{"compound": "ordered LiCd0.5Zn0.5P", "space_group": "P-4m2", "method": "r2SCAN", "net magnetization [μ_B/atom]": 0.0}
{"compound": "HgF2", "space_group": "Fm-3m", "method": "optB86b-vdW", "net magnetization [μ_B/atom]": 0.0}
{"compound": "Sm2AlGe2", "space_group": "Immm", "method": "r2SCAN", "remark": "4f moments left out", "net magnetization [μ_B/atom]": 0.0}
{"compound": "CaCl2F8", "space_group": "P4/mcc", "method": "PBE0", "net magnetization [μ_B/atom]": 0.0}
{"compound": "SiO2", "space_group": "I4/m", "method": "r2SCAN+rVV10", "net magnetization [μ_B/atom]": 0.0}
{"compound": "SrTe2Br", "space_group": "Cmcm", "method": "r2SCAN", "net magnetization [μ_B/atom]": 0.0}
{"compound": "Ti4Pd3Si4", "space_group": "Pm", "method": "r2SCAN", "net magnetization [μ_B/atom]": 0.0}
{"compound": "LiY2Ru2I3", "space_group": "P2_1/m", "method": "r2SCAN+rVV10", "net magnetization [μ_B/atom]": 0.0}
{"compound": "CsAlSiS4", "space_group": "C2", "method": "r2SCAN+rVV10", "net magnetization [μ_B/atom]": 0.0}
{"compound": "HgZnGeSe4", "space_group": "P-42c", "method": "r2SCAN+rVV10", "net magnetization [μ_B/atom]": 0.0}
{"compound": "Li8SrPt", "space_group": "R-3", "method": "r2SCAN", "net magnetization [μ_B/atom]": 0.0}
{"compound": "Nb3PdAu", "space_group": "I4mm", "method": "r2SCAN", "net magnetization [μ_B/atom]": 0.0}
{"compound": "NiHgIn4", "space_group": "Cmmm", "method": "PBEsol", "net magnetization [μ_B/atom]": 0.0}
{"compound": "PbPdS", "space_group": "P2_13", "method": "r2SCAN+rVV10", "net magnetization [μ_B/atom]": 0.0}
{"compound": "HgO", "space_group": "F-43m", "method": "optB86b-vdW", "net magnetization [μ_B/atom]": 0.0}
{"compound": "Sr2CdAl3", "space_group": "R-3m", "method": "r2SCAN", "net magnetization [μ_B/atom]": 0.0}